DFT results

Task: estimate the DFT-PBEsol result for Zn2SeTe in P3m1.
Answer: directionally averaged hole effective mass (harmonic mean) 0.203 m0

Q: What does rev-vdW-DF2 give for W<sub>3</sub>MoTe<sub>8</sub> in P-6m2, No. 187 (-2.4% uniaxial strain along [11-20])?
A: The directionally averaged hole effective mass (harmonic mean) is 0.534 m0, the strain energy per atom is 6.258 meV per atom and the stress along the uniaxial loading direction (positive for tension) is -3.342 GPa.

Q: What does rev-vdW-DF2 give for PbZnSe<sub>2</sub> in P3m1, No. 156?
A: The directionally averaged hole effective mass (harmonic mean) is 0.454 m0.

Q: What does DFT-r2SCAN give for SiGe in R3m, No. 160 (+0.5% biaxial strain in the (11-20) plane)?
A: The directionally averaged hole effective mass (harmonic mean) is 0.143 m0.

Q: What does AM05 give for Sr2SnTiO6 in P4/mmm (remark: doubtful)?
A: The directionally averaged hole effective mass (harmonic mean) is 1.081 m0.

Q: What does DFT (LDA) give for RbSO2F in P2_1/m (ε_biax = -1% in the (001) plane)?
A: The directionally averaged hole effective mass (harmonic mean) is 3.416 m0.

Task: estimate the DFT-PBEsol result for GaAl<sub>3</sub>O<sub>6</sub> in R3, No. 146 (+4.5% shear strain between [11-20] and [1-100]).
Answer: directionally averaged hole effective mass (harmonic mean) 1.570 m0, strain energy per atom 7.910 meV per atom and shearing stress (τ) 6.351 GPa

Task: estimate the DFT-r2SCAN result for SnZn3O4 in Imm2.
Answer: directionally averaged hole effective mass (harmonic mean) 0.833 m0

Q: What does DFT (LDA) give for Ca2BiNbO6 in Pmm2 (remark: doubtful)?
A: The directionally averaged hole effective mass (harmonic mean) is 1.145 m0.

Task: estimate the PBE+D3(BJ) result for WSeS in P-6m2, No. 187.
Answer: directionally averaged hole effective mass (harmonic mean) 0.790 m0

Q: What does DFT-PBE give for double perovskite LiLa<sub>2</sub>RuO<sub>6</sub> (-2.25% biaxial strain in the (010) plane, other dimensions held) (remark: doubtful: the gap is so narrow that the bands may be inverted)?
A: The directionally averaged hole effective mass (harmonic mean) is 2.139 m0.

Task: estimate the mBJ result for Pb<sub>3</sub>Zr<sub>2</sub>O<sub>7</sub> in I4/mmm, No. 139.
Answer: directionally averaged hole effective mass (harmonic mean) 0.641 m0

Q: What does DFT (LDA) give for ScInAlN<sub>3</sub> in I4mm, No. 107?
A: The directionally averaged hole effective mass (harmonic mean) is 0.693 m0.

Task: estimate the DFT-PBE result for CuAlNBr in I2<sub>1</sub>2<sub>1</sub>2<sub>1</sub>, No. 24.
Answer: directionally averaged hole effective mass (harmonic mean) 1.187 m0

Task: estimate the GLLB-SC result for Ga2PAs in P3m1 (+1.5% biaxial strain in the (0001) plane).
Answer: directionally averaged hole effective mass (harmonic mean) 0.172 m0

Task: estimate the PBE+D3(BJ) result for Hf<sub>3</sub>ZrS<sub>6</sub>Se<sub>2</sub> in Cm, No. 8.
Answer: directionally averaged hole effective mass (harmonic mean) 0.265 m0

Q: What does PW91 give for LaLuAl<sub>2</sub>O<sub>6</sub> in R32, No. 155?
A: The directionally averaged hole effective mass (harmonic mean) is 0.940 m0.

Task: estimate the PBE+D3(BJ) result for SnPtS<sub>4</sub> in P-3m1, No. 164 (+2.25% biaxial strain in the (0001) plane, other dimensions held).
Answer: directionally averaged hole effective mass (harmonic mean) 1.431 m0, strain energy per atom 12.24 meV per atom and average in-plane stress (σ<sub>xx</sub> + σ<sub>yy</sub>)/2 (tensile > 0) 4.359 GPa

Q: What does DFT-PBE give for MgZn<sub>5</sub>O<sub>6</sub> in P3m1, No. 156?
A: The directionally averaged hole effective mass (harmonic mean) is 0.676 m0.

Task: estimate the PW91 result for W<sub>3</sub>MoO<sub>12</sub> in I4mm, No. 107 (-2% biaxial strain in the (001) plane) (remark: doubtful: the gap is so narrow that the bands may be inverted).
Answer: directionally averaged hole effective mass (harmonic mean) 1.552 m0

Task: estimate the DFT-PBEsol result for GeSi<sub>2</sub>O<sub>6</sub> in C2, No. 5 (remark: doubtful).
Answer: directionally averaged hole effective mass (harmonic mean) 3.417 m0

Q: What does DFT-PBEsol give for Y<sub>2</sub>GaN<sub>3</sub> in I4/mmm, No. 139?
A: The directionally averaged hole effective mass (harmonic mean) is 0.357 m0, the Hill shear modulus is 106.9 GPa, the Hill-averaged Young's modulus is 263.4 GPa, the second-order elastic constant C<sub>11</sub> is 307.1 GPa and the second-order elastic constant C<sub>12</sub> is 62.51 GPa.

Q: What does DFT-r2SCAN give for cubic CaTiO3 in Pm-3m?
A: The directionally averaged hole effective mass (harmonic mean) is 1.148 m0.

Q: What does WC give for Ba2ScGaO4F2 in I4/mmm (remark: doubtful)?
A: The directionally averaged hole effective mass (harmonic mean) is 1.082 m0.